the reaction C2H4* → 2 CH2* on Mo(110) / RPBE//rev-vdW-DF2 (remark: not checked against measurements) / energy of reaction with all species adsorbed separately -0.06 eV
substitutional F on the O site in amorphous In-Zn-O (In:Zn = 2:1), in place of an O atom that had three In neighbors at 2.05, 2.11 and 2.13 Å, Fermi level at the bottom of the conduction band, with 1/2 F₂ and 1/2 O₂ as references / HSE06 (relaxed in HSE06) (remark: a learned potential made the glass; not checked against measurements; one site in one model) / formation energy at charge +1 -1.21 eV / formation energy at charge -1 -0.20 eV
(101) surface of α-cristobalite SiO₂ with a single-silanol density of 4.9 nm⁻², C atom (in C4H8O; bonded to 2 H and 2 C; one of 2 alike) of reacted butanal (turned into C4H9O2 (with OH from the slab, on Si)), coverage 0.61 × 10¹⁴ cm⁻² / r2SCAN on r2SCAN+rVV10 geometries (remark: other products may be lower) / Bader atomic charge q(C) in the electronic ground state 0.09 e / Bader charge of C with the core hole (hole charge included) -1.09 e / change in adsorbate Bader electron population from the ground state to the core-hole state (overestimates electron transfer) 0.09 / range (max − min) of C 1s shifts over like atoms in the initial-state approximation 0.20 eV
reaction between surface-bound ScBr₃ and Al that leaves ScBr₂ and AlBr adsorbed on an Al₃Sc(111) surface terminated by both aluminum and scandium / harmonic transition-state theory on optB88-vdW//rev-vdW-DF2 (remark: the same calculation in rev-vdW-DF2 missed its lab check on barriers) / log₁₀(k1/s⁻¹), forward step, per site with θ = 1 for each adsorbed reactant, T = 200 °C 2.1 / log₁₀(k1/s⁻¹), forward step, per site with θ = 1 for each adsorbed reactant, T = 300 °C 3.9 / log₁₀(k1/s⁻¹), forward step, per site with θ = 1 for each adsorbed reactant, T = 400 °C 5.2 / log10 of the reverse rate constant in s⁻¹ at 300 °C, per site at unit coverages 11.2
non-crystalline InGaZnO₄ formed by cooling at 3 kelvin per picosecond, In atom (neighbours O at 2.10, 2.11, 2.16, 2.19 and 2.25 Å; nearest metal Zn at 3.18 Å; 3.46 Å from the defect) at an O vacancy (charge +1; the missing O was bonded to 3 Ga; nearest metals Ga at 1.9 Å, Ga at 1.9 Å, Ga at 2.2 Å, Ga at 2.9 Å and Zn at 3.4 Å) / LAK on r2SCAN geometries (remark: not checked against measurements; a learned potential made the glass; the isotropic part lacks core polarization; this form is never the stable one in HSE06) / isotropic part of the ¹¹⁵In hyperfine tensor -28.3 MHz / principal ¹¹⁵In hyperfine coupling constant of least magnitude -27.4 MHz / middle eigenvalue of the In-115 hyperfine matrix (ordered by magnitude) -28.1 MHz / ¹¹⁵In hyperfine interaction along the principal axis of strongest coupling -29.3 MHz
delta′-NbN (P63/mmc), r2SCAN structure / HSE / ballistic-limit conductance per cross-sectional area, current crossing the (0001) plane 0.287 ×10¹⁵ S/m² / ballistic-limit conductance per cross-sectional area, current crossing the (10-10) plane 0.220 ×10¹⁵ S/m² / ballistic-limit conductance per cross-sectional area, current crossing the (11-20) plane 0.225 ×10¹⁵ S/m² / ballistic-limit conductance per cross-sectional area, current crossing the (10-11) plane 0.241 ×10¹⁵ S/m²
reactant-complex minimum on the gas-phase potential energy surface for HfI₄ + SiH(OSiH₃)₃ → HfHI₃ + SiI(OSiH₃)₃, singlet; second reactant: a molecular model of a hydride; surface modeled: silica / ωB97X-D3(BJ) / r(Hf–I) of the scissile bond 2.70 Å / Hf-I Mayer bond order (bond broken by the reaction) 1.10 / r(Si–H) of the scissile bond 1.46 Å / Si-H Mayer bond order (bond broken by the reaction) 0.95 / d(Hf–H) for the bond formed by the reaction 3.13 Å / Mayer bond order of the Hf–H bond formed in the reaction 0.04
aqueous conversion of [Mg(NH3)(H2O)5]²⁺ (octahedral, singlet) to [Mg(NH3)(H2O)4]²⁺ (trigonal bipyramidal, singlet), atom balance closed with H2O(liq) / PBE0-D3(BJ)/SMD//B3LYP-D4 with no outer waters (remark: not checked against measurements) / ΔG⦵ at 25 °C 14.5 kJ/mol
cyclo[C(CH₂CH₃)CH₂CH₂CH₂CH]_ads → cyclo[C(CH₂CH₃)CH₂CH₂CHCH]_ads + H_ads at the ruthenium (0001) surface / harmonic transition-state theory on rev-vdW-DF2 (remark: this method missed its lab check on barriers) / log10 of the rate constant of the forward reaction in s⁻¹ at 200 °C 11.8 / log10 of the rate constant of the forward reaction in s⁻¹ at 300 °C 12.0 / log10 of the rate constant of the forward reaction in s⁻¹ at 400 °C 12.2 / log10 of the reverse rate constant in s⁻¹ at 300 °C, per site at unit coverages 7.0 / base-10 logarithm of the reactive sticking coefficient at 300 °C 0.0
elemental silicon, S–Al complex (S_Si–Al_Si), charge 0, spin 1/2, about Cs symmetry, nucleus: Si with 4 Si at 2.35 to 2.36 Å, 5.77 Å from the atom with the most spin, mean of 2 alike / HSE (remark: the isotropic part lacks core polarization) / ²⁹Si principal hyperfine coupling constant (smallest in magnitude) -29.6 MHz / intermediate-magnitude principal value of the ²⁹Si hyperfine tensor -30.2 MHz / ²⁹Si principal hyperfine coupling constant of largest magnitude -34.8 MHz
polar orthorhombic (Pca21) Hf₀.₅Zr₀.₅O₂ with Y on 6.25% of the cation sites and compensating vacancies on 1.56% of the O sites, biaxially strained (+2%) (001) film, one Hf₁₅Zr₁₅Y₂O₆₃ special quasi-random supercell, monodomain state, direction 1 the long axis and direction 3 the polar axis, with P measured from fluorite / GGA-PBEsol (remark: not checked against measurements) / out-of-plane d33,f of a substrate-clamped film -5.76 pm/V
layered hexagonal GaN doped with 20.8 cat% Sc, held flat, 0 GPa, Ga₃₈Sc₁₀N₄₈ quasirandom supercell, single configuration / LDA / a lattice parameter 3.371 Å / unit-cell parameter c 4.540 Å